{"formula": "TiCpCl3 adsorbed on Si/Ti-terminated Ti5Si3(0001)", "xc": "rev-vdW-DF2", "remark": "the program warned about an electronic state", "shortest bond from adsorbate Ti to surface Ti [Å]": 3.38, "shortest Cl-Ti distance (adsorbate Cl, surface Ti) [Å]": 2.38, "max. Ti-C bond length (adsorbate) [Å]": 2.41, "maximum C-C bond length within the adsorbate [Å]": 1.43, "max. Ti-Cl bond length (adsorbate) [Å]": 2.37}